Q: What does DFT (r2SCAN) give for the (101) surface of Bi2O2Te (I4/mmm) (film 3.8 angstroms in thickness)?
A: The electron affinity χ is 3.59 eV.

Q: What does DFT-LDA give for the (110) surface of Pb7S6Se (C2/m) (8.3 Å film)?
A: The electron affinity χ is 3.94 eV.

Q: What does RPBE give for the (110) surface of cubic BAs (F-43m) (film 15.3 angstroms in thickness)?
A: The electron affinity χ is 4.64 eV.

Q: What does DFT-LDA give for the (11-20) surface of NaBiF4 (R-3m) (film 8.0 angstroms in thickness)?
A: The electron affinity χ is 2.26 eV.

Task: estimate the DFT (PBE) result for the (11-20) surface of CdHgZnS3 (P3m1) (film 8.2 angstroms in thickness).
Answer: electron affinity χ 4.48 eV

Task: estimate the HSE06@PBE result for the (101) surface of KAlTe2 (I4/mcm) (film 8.0 angstroms in thickness).
Answer: electron affinity χ 2.44 eV

Task: estimate the revPBE result for the (11-20) surface of ZrSiC2 (P63mc) (8.2 Å film).
Answer: electron affinity χ 2.36 eV

Task: estimate the HSE06@PBE result for the (11-20) surface of 2H-GaAs (film 12.0 angstroms in thickness).
Answer: electron affinity χ 3.65 eV
Measurements on GaAs (F-43m) find an electron affinity of 4.07 eV (300 K).

Q: What does DFT (r2SCAN) give for the (11-20) surface of Hg2Zn3S4Se (R3m) (film 7.9 angstroms in thickness)?
A: The electron affinity χ is 4.32 eV.

Q: What does DFT (PBEsol) give for a film with its surfaces parallel to the (100) planes of GeO2 (slab thickness of about 11 Å)?
A: The electron affinity χ is 6.26 eV.

Task: estimate the PW91 result for a film with its surfaces parallel to the (010) planes of K2Au2GeSe4 (thickness ≈ 10 Å, indices referred to the ordered cell, S substituted for the outermost Se).
Answer: electron affinity χ 3.58 eV

Task: estimate the DFT-LDA result for a sheet of CrCl3 (C2/m) (2 layers).
Answer: electron affinity χ 5.19 eV